First-principles data

crystal, case, method, remark, "normal component of the zero-field polarization for the geometry of the film's central layers, measured from centrosymmetric cubic fluorite [μC/cm2]", electric flux density D at mid-thickness of the film [μC/cm2], mid-film ε_⊥ (vs. bulk clamped to the film's in-plane lattice) [%]
short-circuited TiN(111)/Hf₀.₅Zr₀.₅O₂(001)/TiN(111) capacitor with a polar Pca2_1 film and N-terminated electrodes, "8 cation planes thick, ordered alloy, rock-salt TiN strained to fit the film, abrupt single-domain model, polarization counted from cubic fluorite, with 1 O removed for each outermost cation at its top interface, polarized toward the top interface", r2SCAN+rVV10, not checked against measurements; an electrode reconstructed, 45.1, 42.8, 0.4